Simulation summary

Q: What does HSE06 give for Zn6S2Se3Te (P3m1)?
A: The computed smallest direct gap is 1.325 eV.